DFT results

rMS-RPBEl predicts that ZrAg2In (F-43m, No. 216) has an E_form of -0.14 eV atom⁻¹.